Simulation summary

Al3Pt4Ti in Pmma was studied in DFT-r2SCAN, where its mean ε2 over 800–2500 nm (interband only, no Drude term) equals 43.
Within r2SCAN+U, Mo3Mn2O8 in P63mc is found to have a V_zz(Mo) of -7.56 ×10²¹ V/m², a η of the EFG at Mo of 0.37, a Mo NQCC (absolute value) of 4.02 MHz and a highest Mo NQR frequency of 1.18 MHz.